First-principles data

Compound	Case	Theory	Remark	Nearest-neighbour S–Ru spacing (minimum) [Å]	Mean Bader charge QB per S impurity atom [e]	Mean Voronoi cell volume of solute S [Å³]
S at an asymmetric GB (misorientation angle 70°, planes (10 -6 -4 1)/(8 -6 -2 -9)) in Ru (hcp)	lowest-energy solute arrangement identified, 7.94 per nm²	r2SCAN	the solute changed the boundary's structure; a lower structure may exist	2.22	-0.55	14.8